## Si(111), with one F on each top Si atom, etch step (*Si)3SiF + MeOH(g) → (*Si)3Si(OCH3) + HF(g) (MeOH replacing F), 1.15 nm² cell
r2SCAN+rVV10 results
vibrational zero-point correction to ΔE‡ with respect to the pre-reaction adsorption complex: -0.05 eV
transition-state ZPVE relative to that of the separated reactants: 0.02 eV
ΔZPE_ads (before reaction): 0.07 eV
vibrational zero-point energy of the separated products relative to that of the separated reactants: -0.06 eV

## α-cristobalite SiO2(101) surface with 4.9 single silanol groups/nm², reaction O-H* + GeCl4 → O-GeCl3* + HCl (first ligand exchange), cell area 1.63 nm²
r2SCAN+rVV10 results
ΔZPE‡ relative to the adsorbed pre-reaction complex: -0.01 eV
vibrational zero-point contribution to the saddle-point energy relative to the reactants at infinite separation: 0.00 eV
ΔE_ZPE for reactant adsorption before reaction: 0.01 eV
vibrational zero-point energy of the separated products relative to the separated reactants: -0.12 eV

## 2×1-reconstructed Si0.5Ge0.5(100) surface, one H per dimer atom, etch step (*Ge)(*GeH)(*Si)SiF + HF(g) → (*Ge)(*Si)SiF2 + *GeH2 (HF breaking the Si-Ge dimer bond), one Si at the site coordinated before the step to F at 1.61 Å, Si at 2.36 Å and Ge at 2.39 and 2.45 Å, 1.22 nm² simulation cell
r2SCAN+rVV10 results
remark: one random arrangement of the alloy
change in zero-point energy from the adsorbed state to the transition state: -0.08 eV
difference in zero-point vibrational energy between the transition state and the separated reactants: -0.01 eV
zero-point vibrational energy correction to the adsorption energy before reaction: 0.07 eV
ZPE correction to the reaction energy (separated reactants → product): 0.03 eV